Calculated properties

| Crystal | Space group | Theory | Result |
|---|---|---|---|
| CsCdSb | P4/nmm | r2SCAN+rVV10 | N(EF) including spin-orbit coupling 0.09 per eV per atom |
| Ta3Mn3C | I4_1md | r²SCAN | N(EF) including spin-orbit coupling 0.39 per eV per atom; SOC-corrected cohesive energy 6.01 eV per atom |
| La5RuIr2 | Cm | r²SCAN | N(EF) including spin-orbit coupling 0.52 per eV per atom; SOC-corrected cohesive energy 5.29 eV per atom |
| η-AuSn4 | Ccce | r²SCAN | N(EF) including spin-orbit coupling 0.43 per eV per atom |
| Ca2Au3ZnGa4 | P-4m2 | r²SCAN | N(EF) including spin-orbit coupling 0.40 per eV per atom |
| TaRhPd | I4mm | r²SCAN | N(EF) including spin-orbit coupling 0.50 per eV per atom |
| Sr3Al2Sb4 | C2/m | r2SCAN+rVV10 | N(EF) including spin-orbit coupling 0.04 per eV per atom |
| CaCoPt2Si2 | Cmmm | r²SCAN | N(EF) including spin-orbit coupling 0.37 per eV per atom; SOC-corrected cohesive energy 5.20 eV per atom |
| CaAu8Bi3 | R3m | r²SCAN | N(EF) including spin-orbit coupling 0.31 per eV per atom |
| MgTaB4 | Immm | r²SCAN | N(EF) including spin-orbit coupling 0.17 per eV per atom; SOC-corrected cohesive energy 6.17 eV per atom |
| Ca3AuGa3Sn2 | P-62m | r²SCAN | N(EF) including spin-orbit coupling 0.19 per eV per atom |
| Sr3In4Sn2 | C2/m | r²SCAN | N(EF) including spin-orbit coupling 0.21 per eV per atom |
| Te | Pm-3m | r2SCAN+rVV10 | N(EF) including spin-orbit coupling 0.54 per eV per atom |
| La4RhIrAu2 | P2/m | r²SCAN | N(EF) including spin-orbit coupling 0.44 per eV per atom |
| In2Ga3Sn | C2/c | r²SCAN | N(EF) including spin-orbit coupling 0.40 per eV per atom |
| Mn2RhAuN | P4/mmm | r²SCAN | N(EF) including spin-orbit coupling 0.41 per eV per atom |
| TaRh5 | Cmmm | r²SCAN | N(EF) including spin-orbit coupling 0.73 per eV per atom; SOC-corrected cohesive energy 6.05 eV per atom |
| YAuZn | P6_3/mmc | r²SCAN | N(EF) including spin-orbit coupling 0.60 per eV per atom |
| SrCaIrZn | R3m | r2SCAN+rVV10 | N(EF) including spin-orbit coupling 0.79 per eV per atom |
| Sc6Sb3AsSe2 | C2/m | r²SCAN | N(EF) including spin-orbit coupling 0.36 per eV per atom |
| Y4Zn3Sn | R-3m | r²SCAN | N(EF) including spin-orbit coupling 0.63 per eV per atom |
| ScHfPSe | R3m | r²SCAN | N(EF) including spin-orbit coupling 0.19 per eV per atom |
| La2Co3PtAs4 | P-4m2 | r²SCAN | N(EF) including spin-orbit coupling 0.38 per eV per atom |
| Zr2VIr3 | P63/mmc | r²SCAN | N(EF) including spin-orbit coupling 0.93 per eV per atom; SOC-corrected cohesive energy 6.70 eV per atom |